Simulation summary

According to r²SCAN+SOC, Y at the Sr position (Y_Sr) (16-fold site) in rhombohedral Sr₅Ga₉ [R3̄m, rhombohedral] (1 in 10) has a DOS within ~0.4 eV of EF of 0.347 states/eV per atom.
At the r2SCAN meta-GGA level, the neutral Ag vacancy (V_Ag) (site 3 of 3) in tetragonal Ba₂Ag₄SnGe₃ [P4̄m2, tetragonal] (40-atom cell) shows a DOS within ~0.4 eV of EF of 0.478 states/eV per atom.
According to r²SCAN+rVV10, Ge at the Al position (Ge_Al) in cubic WCrFeAl [F4̄3m, cubic] (1 in 8) (remark: doubtful: the cells may be in different spin or electronic states, so their differences needn't come from the stated change) has a DOS within ~0.4 eV of EF of 0.550 states/eV per atom, a degree of spin polarisation around EF of -15.74 % and a largest local spin magnetic moment μ_spin of 2.797 μB.
According to HSE06 hybrid DFT, the neutral Ga vacancy (V_Ga) (site 2 of 3) in tetragonal Ca₂Zn₃Ga₄Sn [P4̄m2, tetragonal] (30-atom cell) has a DOS within ~0.4 eV of EF of 0.236 states/eV per atom.
According to GGA-PBEsol, Hf substituting for Ca in Ca2Zn3InGa4 [C222] (1 in 6) has a DOS within ~0.4 eV of EF of 0.270 states/eV per atom.
At the r²SCAN+SOC level, a neutral Y-on-In antisite (Y_In) in cubic YScAgIn [F4̄3m, cubic] (32-atom cell) shows a DOS within ~0.4 eV of EF of 0.902 states/eV per atom.
According to GGA-PBEsol, monoclinic Sn₂Ge₃C [Cm, monoclinic] has a DOS within ~0.4 eV of EF of 0.168 states/eV per atom.
According to HSE06 hybrid DFT, S at the Se position (S_Se) (next to 3 Mg and 3 Sc) in trigonal MgScSe₂ [P3̄m1, trigonal] (1 in 18) has a DOS within ~0.4 eV of EF of 0.275 states/eV per atom.
At the HSE06 hybrid DFT level, Ga at the Tl position (Ga_Tl) in trigonal YbPdTl [P31m, trigonal] (1 in 9) shows a DOS within ~0.4 eV of EF of 0.410 states/eV per atom.
According to GGA-PBEsol, a neutral Au-on-In antisite (Au_In) in orthorhombic Au₈CuIn₂ [Immm, orthorhombic] (33-atom cell) has a DOS within ~0.4 eV of EF of 0.313 states/eV per atom.
At the optB88-vdW level, Bi at the Ti position (Bi_Ti) (site 2 of 2) in D024 TiPt₃ (1 in 12) shows a DOS within ~0.4 eV of EF of 0.613 states/eV per atom.
At the GGA-PBEsol level, tetragonal ZrPd₇As₂ [I4/mmm, tetragonal] shows a DOS within ~0.4 eV of EF of 0.429 states/eV per atom.
According to N12, TaSn3S4Se4 [Pm] has a DOS within ~0.4 eV of EF of 0.233 states/eV per atom.
At the DFT-LDA level, PtCoO₂ delafossite shows a DOS within ~0.4 eV of EF of 0.307 states/eV per atom.
At the HSE06 hybrid DFT level, a neutral La-on-Ca antisite (La_Ca) in cubic CaLaCo₄ [F4̄3m, cubic] (24-atom cell) (remark: doubtful: the run may have ended in a false, metastable or unconverged electronic or spin state) shows a DOS within ~0.4 eV of EF of 0.540 states/eV per atom, a degree of spin polarisation around EF of -51.49 %, a net spin magnetization integrated over the cell of 17.48 μB and a largest local spin magnetic moment μ_spin of 1.772 μB.
According to r²SCAN+SOC, Sc at the Nb position (Sc_Nb) in tetragonal NbPt₆In [P4/mmm, tetragonal] (1 in 4) has a DOS within ~0.4 eV of EF of 0.405 states/eV per atom.